Computed values

r²SCAN run on Li₂YO₆I(112̄0) surface (space group R3̄), 7.7 Å thick layer finished: conduction band minimum below the vacuum level = 5.19 eV
LDA run on In6TeS2Se3 (space group Cm), sheet, 1 layer (remark: doubtful) finished: conduction band minimum below the vacuum level = 4.41 eV
GGA-PBEsol run on niobium molybdenum oxide Nb₂Mo₂O₁₁ (space group R3̄m), ultrathin sheet, 2L finished: conduction band minimum below the vacuum level = 6.53 eV
GGA-PBEsol run on Ta₃AsP₂(112̄0) surface (space group P6̄m2), 6.6 Å thick layer finished: conduction band minimum below the vacuum level = 4.65 eV
PBEsol+D3(BJ) run on In₄P₃As(112̄0) surface (space group P3m1), 10.5 Å thick layer finished: conduction band minimum below the vacuum level = 4.01 eV
optB88-vdW run on Sn₂PtS₅Se, neutral tin-site vacancy (V_Sn) (next to 6 S) in a sheet, 27 atoms per supercell (remark: doubtful) finished: conduction band minimum below the vacuum level = 4.80 eV
r²SCAN run on Cd₄HgSeTe₄(0 1 0) surface (space group Cm), 6.8 Å thick layer finished: conduction band minimum below the vacuum level = 3.83 eV
WC run on HgTlCl (space group P4/nmm), (100) surface, 6.5 Å film finished: conduction band minimum below the vacuum level = 3.55 eV
HSE12s run on potassium sodium scandium fluoride K₂NaScF₆ (space group I4/m), (1 0 0) facet, 11.9 Å thick layer finished: conduction band minimum below the vacuum level = 1.38 eV
HSE12s run on MgAgP (space group F-43m), (110) surface, 6.4 Å film finished: conduction band minimum below the vacuum level = 3.98 eV
HSE12 run on CuIrS2, (11-20) film, about 14 Å thick (on the ordered crystal's own axes), with Rh for the outermost Ir finished: conduction band minimum below the vacuum level = 4.67 eV
LDA run on SnGe2 (space group I41/amd), (001) surface, 9.0 Å film, hydrogen-capped finished: conduction band minimum below the vacuum level = 4.32 eV
r²SCAN run on KScSeTe(112̄0) surface (space group R3m), 6.1 Å thick layer finished: conduction band minimum below the vacuum level = 3.17 eV
HSE06 run on Ga₄NP₂As(0 1 0) surface (space group Cm), 9.3 Å thick layer finished: conduction band minimum below the vacuum level = 3.91 eV
r²SCAN+rVV10 run on magnesium lead sulfide MgPb₂S₃ (space group Immm), (0 1 0) facet, 11.5 Å thick layer finished: conduction band minimum below the vacuum level = 3.10 eV
HISS run on thallium cadmium bromide TlCdBr₃ (space group Pnma), (0 1 0) facet, 8.2 Å thick layer (remark: doubtful: a label or description may not fit the structure that was computed) finished: conduction band minimum below the vacuum level = 2.53 eV